Relaxed structures from a DFT study of C on O's site in HfO2 (Pca21); at a 4-fold site of O

They can include metastable forms, forms that only their symmetry keeps from distorting, and reference structures, such as a clean host or a free molecule. Many lattices were held, and may come from another functional. Learned potentials proposed many of the starting structures, and made any amorphous part.

A supercell with the defect (1 C, 32 Hf and 63 O atoms, charge +1, net moment 1 μB), relaxed in r2SCAN:
96
Lattice="10.4922 0 0 0 5.0301 10.1176 5.2461 -10.0602 0" pbc="T T T"
Hf 2.805 -1.19 0.003
Hf 5.435 -8.904 0.076
Hf 8.034 -1.22 0.105
O 11.874 -5.261 1.238
O 9.244 -4.819 1.207
O 6.628 -5.233 1.253
O 4.029 -4.81 1.272
O 1.466 -0.214 1.294
O 6.572 -0.188 1.257
O 4.015 0.204 1.264
O 11.24 -2.973 1.747
C 9.27 0.279 1.735
O 11.062 -7.844 1.762
O 8.536 -7.148 1.814
O 5.974 -2.848 1.806
O 3.334 -2.176 1.828
O 5.945 -7.9 1.865
O 13.752 -7.087 1.886
O 8.625 -2.185 1.87
Hf 12.72 -8.742 2.49
Hf 5.07 -6.197 2.539
Hf 10.286 -6.133 2.518
Hf 7.678 -3.874 2.511
Hf 12.972 -3.913 2.509
Hf 5.062 -1.172 2.53
Hf 2.489 1.19 2.531
Hf 10.541 -1.339 2.599
O 9.203 0.272 3.192
O 6.473 -5.232 3.798
O 11.731 -5.216 3.79
O 3.854 -4.821 3.841
O 9.111 -4.785 3.782
O 1.268 -0.157 3.829
O 6.491 -0.184 3.802
O 3.867 0.202 3.804
O 9.81 -7.164 4.344
O 12.36 -2.801 4.262
O 7.224 -7.867 4.364
O 15.044 -7.188 4.369
O 7.156 -2.904 4.358
O 4.553 -2.167 4.371
O 9.788 -2.095 4.423
O 7.171 2.158 4.403
Hf 8.065 -6.162 5.068
Hf 13.297 -6.201 5.088
Hf 5.407 -3.881 5.089
Hf 10.686 -3.853 5.076
Hf 2.815 -1.173 5.072
Hf 7.974 -1.23 5.068
Hf 5.398 1.18 5.081
Hf 10.763 1.249 5.078
O 9.245 0.203 6.096
O 6.648 -5.229 6.342
O 11.901 -5.205 6.322
O 9.273 -4.812 6.326
O 6.627 -0.208 6.329
O 11.905 -0.181 6.327
O 4.028 0.187 6.339
O 14.518 -4.834 6.407
O 5.944 -2.872 6.892
O 11.209 -2.868 6.891
O 3.314 -2.173 6.9
O 8.53 -2.145 6.872
O 0.706 2.163 6.895
O 5.937 2.162 6.893
O 3.329 2.872 6.872
O 8.574 2.869 6.897
Hf 10.313 -1.158 7.515
Hf 10.322 -6.195 7.591
Hf 7.679 -3.864 7.609
Hf 5.07 -1.188 7.612
Hf 2.482 1.166 7.596
Hf 7.683 1.178 7.56
Hf 15.563 -6.212 7.651
Hf 12.953 -3.874 7.653
O 9.108 0.195 8.748
O 11.704 -5.227 8.846
O 9.079 -4.847 8.848
O 6.48 -0.194 8.848
O 11.725 -0.23 8.818
O 6.468 -5.232 8.881
O 3.858 0.189 8.863
O 14.331 -4.848 9.017
O 9.764 -2.162 9.34
O 7.152 -2.884 9.442
O 4.55 -2.179 9.446
O 1.932 2.146 9.394
O 7.186 2.16 9.414
O 9.792 2.847 9.431
O 4.555 2.866 9.405
O 12.407 -2.883 9.457
Hf 10.616 -3.867 10.07
Hf 8.04 -1.165 10.085
Hf 13.287 -1.178 10.115
Hf 10.677 1.127 10.057
Hf 5.424 1.167 10.113

A supercell with the defect (1 C, 32 Hf and 63 O atoms, charge +1, net moment 1 μB), relaxed in HSE06:
96
Lattice="10.4922 0 0 0 5.0301 10.1176 5.2461 -10.0602 0" pbc="T T T"
Hf 13.285 -6.214 0.008
Hf 5.422 -3.859 0.009
Hf 2.807 -1.194 0.014
Hf 5.433 -8.9 0.078
Hf 8.036 -1.22 0.11
O 11.887 -5.25 1.245
O 9.257 -4.833 1.21
O 6.641 -5.222 1.259
O 4.039 -4.82 1.281
O 1.474 -0.205 1.298
O 6.575 -0.185 1.257
O 4.023 0.197 1.27
O 11.251 -2.959 1.741
C 9.269 0.269 1.718
O 11.076 -7.836 1.751
O 8.546 -7.162 1.802
O 5.981 -2.84 1.8
O 3.346 -2.185 1.817
O 8.633 -2.2 1.849
O 5.952 -7.892 1.852
O 13.761 -7.098 1.874
Hf 12.722 -8.744 2.484
Hf 5.071 -6.205 2.548
Hf 10.287 -6.14 2.525
Hf 7.679 -3.87 2.519
Hf 12.973 -3.909 2.517
Hf 5.064 -1.173 2.538
Hf 2.487 1.192 2.538
Hf 10.541 -1.336 2.602
O 9.195 0.256 3.15
O 6.462 -5.224 3.803
O 11.72 -5.203 3.793
O 3.843 -4.834 3.847
O 9.1 -4.798 3.784
O 6.486 -0.176 3.808
O 1.256 -0.148 3.837
O 3.859 0.193 3.809
O 9.803 -7.175 4.334
O 7.147 -2.897 4.348
O 12.352 -2.788 4.252
O 7.218 -7.855 4.353
O 15.039 -7.203 4.361
O 4.544 -2.177 4.361
O 9.773 -2.106 4.405
O 7.163 2.17 4.384
Hf 8.068 -6.165 5.075
Hf 13.295 -6.208 5.094
Hf 5.405 -3.879 5.093
Hf 10.686 -3.848 5.08
Hf 2.817 -1.174 5.08
Hf 7.971 -1.247 5.097
Hf 5.403 1.183 5.086
Hf 10.774 1.26 5.1
O 9.267 0.181 6.09
O 6.659 -5.217 6.345
O 11.913 -5.193 6.322
O 9.286 -4.822 6.328
O 6.642 -0.192 6.34
O 11.925 -0.167 6.338
O 4.043 0.179 6.344
O 14.529 -4.843 6.41
O 5.957 -2.857 6.877
O 11.218 -2.853 6.875
O 3.324 -2.182 6.89
O 8.54 -2.158 6.869
O 0.72 2.176 6.892
O 5.948 2.178 6.878
O 3.338 2.864 6.862
O 8.585 2.856 6.885
Hf 10.318 -1.158 7.526
Hf 10.322 -6.197 7.597
Hf 7.677 -3.864 7.619
Hf 5.07 -1.19 7.621
Hf 2.49 1.171 7.61
Hf 7.678 1.189 7.579
Hf 15.562 -6.213 7.658
Hf 12.952 -3.869 7.656
O 11.69 -5.211 8.843
O 11.713 -0.216 8.826
O 9.096 0.185 8.751
O 6.458 -5.223 8.884
O 9.069 -4.856 8.854
O 6.467 -0.184 8.857
O 3.847 0.178 8.871
O 14.323 -4.857 9.014
O 9.758 -2.17 9.331
O 7.143 -2.874 9.43
O 12.398 -2.873 9.444
O 4.54 -2.189 9.434
O 1.926 2.157 9.388
O 7.174 2.172 9.405
O 9.783 2.836 9.416
O 4.547 2.855 9.393
Hf 10.612 -3.865 10.074
Hf 8.039 -1.169 10.093
Hf 10.677 1.133 10.068

A supercell with the defect (1 C, 32 Hf and 63 O atoms, charge +1, net moment 1 μB), relaxed in PBEsol:
96
Lattice="10.4922 0 0 0 5.0301 10.1176 5.2461 -10.0602 0" pbc="T T T"
Hf 2.806 -1.191 0.002
Hf 5.429 -8.911 0.078
Hf 8.043 -1.212 0.11
O 11.873 -5.266 1.242
O 9.242 -4.816 1.211
O 6.626 -5.237 1.258
O 4.029 -4.809 1.275
O 1.466 -0.217 1.302
O 6.567 -0.19 1.261
O 4.014 0.206 1.27
O 11.24 -2.978 1.743
C 9.271 0.28 1.726
O 11.056 -7.842 1.755
O 8.534 -7.145 1.813
O 5.975 -2.849 1.805
O 3.335 -2.177 1.826
O 5.941 -7.906 1.868
O 13.754 -7.087 1.884
O 8.63 -2.181 1.874
Hf 12.713 -8.741 2.48
Hf 5.069 -6.196 2.537
Hf 10.284 -6.13 2.517
Hf 7.676 -3.876 2.508
Hf 12.971 -3.916 2.505
Hf 5.06 -1.171 2.53
Hf 2.486 1.19 2.531
Hf 10.545 -1.341 2.596
O 9.208 0.277 3.165
O 6.475 -5.234 3.803
O 11.732 -5.216 3.795
O 3.855 -4.821 3.844
O 9.113 -4.78 3.788
O 1.267 -0.155 3.836
O 6.494 -0.185 3.806
O 3.867 0.204 3.809
O 9.81 -7.161 4.342
O 12.358 -2.799 4.255
O 7.227 -7.866 4.364
O 15.043 -7.188 4.367
O 7.156 -2.908 4.356
O 4.553 -2.166 4.37
O 9.788 -2.087 4.426
O 7.171 2.157 4.396
Hf 8.069 -6.159 5.067
Hf 13.297 -6.2 5.084
Hf 5.407 -3.883 5.087
Hf 10.687 -3.851 5.074
Hf 2.817 -1.172 5.071
Hf 7.971 -1.236 5.075
Hf 5.401 1.18 5.078
Hf 10.768 1.253 5.083
O 9.245 0.203 6.1
O 6.645 -5.232 6.348
O 11.899 -5.204 6.325
O 9.272 -4.808 6.332
O 6.626 -0.206 6.336
O 11.907 -0.18 6.333
O 4.029 0.189 6.344
O 14.516 -4.831 6.408
O 5.945 -2.872 6.888
O 11.21 -2.868 6.889
O 3.314 -2.171 6.898
O 8.528 -2.144 6.875
O 0.71 2.162 6.896
O 5.939 2.164 6.889
O 3.33 2.875 6.87
O 8.576 2.87 6.892
Hf 10.311 -1.155 7.511
Hf 10.322 -6.193 7.589
Hf 15.561 -6.21 7.648
Hf 7.675 -3.866 7.612
Hf 5.069 -1.187 7.611
Hf 2.485 1.166 7.596
Hf 7.682 1.18 7.561
Hf 12.951 -3.874 7.651
O 11.727 -0.234 8.821
O 9.11 0.196 8.753
O 6.47 -5.237 8.888
O 11.706 -5.228 8.851
O 9.079 -4.847 8.853
O 6.482 -0.194 8.853
O 3.861 0.19 8.868
O 14.332 -4.848 9.013
O 9.763 -2.161 9.336
O 7.151 -2.888 9.444
O 4.549 -2.18 9.443
O 1.934 2.141 9.395
O 7.189 2.16 9.415
O 9.792 2.846 9.427
O 4.555 2.867 9.402
O 12.407 -2.887 9.458
Hf 10.615 -3.869 10.065
Hf 8.041 -1.166 10.082
Hf 13.29 -1.179 10.112
Hf 10.679 1.124 10.052
Hf 5.428 1.168 10.112

A supercell with the defect (1 C, 32 Hf and 63 O atoms, charge +1, net moment 1 μB), relaxed in RPBE:
96
Lattice="10.4922 0 0 0 5.0301 10.1176 5.2461 -10.0602 0" pbc="T T T"
Hf 5.43 -8.911 0.074
Hf 8.039 -1.209 0.104
O 11.858 -5.28 1.227
O 6.611 -5.249 1.245
O 9.225 -4.798 1.2
O 4.017 -4.795 1.259
O 1.449 -0.229 1.286
O 6.561 -0.197 1.254
O 4 0.216 1.255
C 9.267 0.297 1.731
O 11.033 -7.859 1.779
O 8.516 -7.124 1.837
O 11.217 -3.002 1.769
O 5.958 -2.865 1.823
O 3.313 -2.16 1.848
O 5.93 -7.918 1.885
O 13.739 -7.07 1.903
O 8.608 -2.157 1.904
Hf 12.714 -8.737 2.482
Hf 5.07 -6.191 2.527
Hf 10.283 -6.124 2.509
Hf 7.676 -3.879 2.5
Hf 12.971 -3.919 2.5
Hf 5.059 -1.171 2.521
Hf 2.488 1.188 2.521
Hf 10.534 -1.338 2.577
O 9.225 0.307 3.194
O 6.49 -5.247 3.791
O 11.746 -5.236 3.787
O 3.869 -4.806 3.832
O 9.127 -4.763 3.778
O 1.283 -0.174 3.816
O 6.507 -0.198 3.79
O 3.881 0.216 3.796
O 12.382 -2.829 4.288
O 15.058 -7.168 4.384
O 9.826 -7.144 4.364
O 7.174 -2.926 4.38
O 4.572 -2.149 4.389
O 9.811 -2.066 4.444
O 7.192 2.133 4.425
O 1.994 2.171 4.387
Hf 7.973 -1.224 5.047
Hf 8.065 -6.159 5.06
Hf 13.297 -6.197 5.078
Hf 5.408 -3.885 5.082
Hf 10.686 -3.852 5.068
Hf 2.816 -1.173 5.062
Hf 5.397 1.177 5.072
Hf 10.754 1.238 5.055
O 9.218 0.229 6.092
O 6.629 -5.25 6.338
O 11.883 -5.22 6.318
O 9.256 -4.795 6.321
O 6.608 -0.227 6.317
O 11.884 -0.198 6.312
O 4.01 0.201 6.329
O 14.503 -4.82 6.399
O 5.925 -2.894 6.913
O 11.193 -2.89 6.916
O 3.296 -2.155 6.919
O 8.512 -2.124 6.887
O 0.682 2.139 6.907
O 5.919 2.14 6.913
O 3.311 2.892 6.892
O 8.555 2.891 6.919
Hf 10.308 -1.157 7.5
Hf 7.686 1.171 7.542
Hf 10.323 -6.191 7.581
Hf 15.562 -6.212 7.641
Hf 7.676 -3.865 7.599
Hf 12.951 -3.878 7.647
Hf 5.068 -1.185 7.601
Hf 2.475 1.163 7.58
O 9.125 0.213 8.741
O 11.724 -5.248 8.848
O 9.093 -4.833 8.839
O 6.498 -0.207 8.836
O 11.742 -0.25 8.806
O 6.482 -5.247 8.875
O 3.874 0.207 8.851
O 14.342 -4.832 9.012
O 9.779 -2.143 9.356
O 1.947 2.125 9.409
O 7.21 2.144 9.434
O 4.572 2.886 9.425
O 7.169 -2.904 9.463
O 12.424 -2.903 9.483
O 4.568 -2.16 9.463
O 9.813 2.87 9.46
Hf 10.678 1.12 10.042
Hf 10.617 -3.869 10.059
Hf 8.04 -1.164 10.074
Hf 13.292 -1.173 10.101
Hf 5.43 1.168 10.097
Hf 2.805 3.842 10.108
